According to TASK, an undercoordinated Si atom (two bonds to O, one to Si, one dangling) near the boundary between SiO₂ and the (110) surface of Si₀.₇₅Ge₀.₂₅ strained to a Si substrate (d_int = 1.4 Å (in a-SiO₂, from interface #1)) (remark: one site in one model; one charge is only metastable; the same calculation in HSE06 missed its lab check) has a trap energy ET − EV for the +1/0 transition, with respect to the Si₀.₇₅Ge₀.₂₅ valence band of -0.01 eV and a trap energy ET − EV for the 0/-1 transition, with respect to the Si₀.₇₅Ge₀.₂₅ valence band of 1.16 eV. According to HISS, an O vacancy with added 2 F near the interface of HfO2/SiO2 on Si0.75Ge0.25(001) strained to Si (within the amorphous SiO₂ network, 0.1 Å beyond interface 1, where the upper (001) surface of Si₀.₇₅Ge₀.₂₅ joins it) (remark: one site in one model; a metastable level in HSE06; the same calculation in HSE06 missed its lab check) has a trap energy ET − EV for the +2/+1 transition, with respect to the Si₀.₇₅Ge₀.₂₅ valence band of 0.22 eV.